DFT results

compound, space group, method, remark, electron effective mass m* [mₑ]
lanthanum lead tin oxide La2PbSnO6, R-3, DFT-PBEsol, -, 0.96
lead zinc selenide PbZn3Se4, R3m, DFT (LDA), -, 0.52
BFTe, P3m1, SOGGA, doubtful, 0.36
scandium silver sulfide ScAgS2, R-3m, r2SCAN+D3(BJ), -, 0.42